With r²SCAN, we obtain for neutral Zn$_\text{Co}$ in Co-Pt-Zn compound CoPtZn$_2$ in #123 (32-atom supercell) an average outward relaxation of the first-neighbor shell around the defect of 0.025 Å and a maximum atomic displacement in the host lattice of 0.052 Å.
With r²SCAN, we obtain for neutral Mg$_\text{Nb}$ in Mg-Nb-Zn compound MgNbZn$_2$ in #123 (32-atom supercell) an average outward relaxation of the first-neighbor shell around the defect of -0.005 Å and a maximum atomic displacement in the host lattice of 0.025 Å.
Calculations on a neutral Hf vacancy (site 2 of 2) in Hf3Si in I4/mmm (36-atom cell) with r²SCAN yield an average outward relaxation of the first-neighbor shell around the defect of -0.083 Å and a maximum atomic displacement in the host lattice of 0.281 Å.
With r²SCAN, we obtain for neutral V$_\text{S}$ (site 1 of 8) in mercury zinc sulfide HgZn$_7$S$_8$ in #8 (32-atom supercell) an average outward relaxation of the first-neighbor shell around the defect of -0.183 Å and a maximum atomic displacement in the host lattice of 0.640 Å.